Calculated properties

monoclinic Ga₆S₆TeSe₂ [C2/m] by r2SCAN+D3(BJ) => density of states within about 0.4 eV of the Fermi level 0.191 states/eV per atom